{"compound": "C6H6-precovered Mo(110) (1.7 C6H6 per nm²) with adsorbed CH2", "system": "cell cross-section 1.75 nm^2", "method": "rev-vdW-DF2", "minimum bond length from adsorbed-species carbon to surface molybdenum [Å]": 2.19, "minimum bond length from adsorbed-species hydrogen to surface molybdenum [Å]": 2.00, "d_max(C-H) within the adsorbate [Å]": 1.17}